We ran r2SCAN+rVV10 on UC10O2N2H10Cl4 in P-1 and found that its chlorine 3p occupation number per atom is 5.5 and its DOS-weighted average of E − E_VBM over occupied Cl 3p states is -0.97 eV.
When rhombohedral Ba1 La2 Rh9 in R-3m, rhombohedral is calculated with r²SCAN, the barium 5d density of states at the Fermi energy per eV per barium atom is 0.30, the lanthanum 5d density of states at the Fermi energy per eV per lanthanum atom is 0.22, the lanthanum 4f density of states at the Fermi energy per eV per lanthanum atom is 0.045 and the rhodium 4d density of states at the Fermi energy per eV per rhodium atom is 1.09.
When hexagonal Al1 Au1 Li1 in P6_3/mmc, hexagonal is calculated with r²SCAN, the colour parameter L* is 90, the CIE a* is -3, the CIELAB b* (+ yellow, − blue) is 10 and the chroma in the CIE L*a*b* colour space is 10.
We ran r²SCAN on hexagonal Fe3 Ni1 Zr2 in P6_3/mmc, hexagonal and found that its width of the photon-energy range with hyperbolic dispersion is 0.00 eV and its average imaginary part of the interband relative permittivity (800–2500 nm) is 58.
We ran r2SCAN+rVV10 on monoclinic Ac2 K2 S6 U1 in C2/m, monoclinic and found that its average Bader volume per K atom is 22.4 Å^3, its average Bader volume per Ac atom is 25.3 Å^3, its average Bader volume per U atom is 20.0 Å^3 and its average Bader volume per S atom is 37.1 Å^3.
When MnAu2Zn5 in I4/mmm is calculated with r²SCAN, the average Bader volume per Mn atom is 13.0 Å^3, the average Bader volume per Au atom is 19.4 Å^3 and the average Bader volume per Zn atom is 13.5 Å^3.
We ran r2SCAN+rVV10 on Tl6MnNbS8 in P-43m and found that its Mn atomic magnetic moment μ(Mn) is 1.91 μ_B.
We ran r²SCAN on rhombohedral Ce1 H6 Ir1 in R-3m, rhombohedral and found that its cerium 5d occupation number per atom is 1.7, its DOS-weighted average of E − E_VBM over occupied Ce 5d states is -4.10 eV, its cerium 4f occupation number per atom is 1.2, its DOS-weighted average of E − E_VBM over occupied Ce 4f states is -0.34 eV, its iridium 5d occupation number per atom is 7.9 and its DOS-weighted average of E − E_VBM over occupied Ir 5d states is -3.42 eV.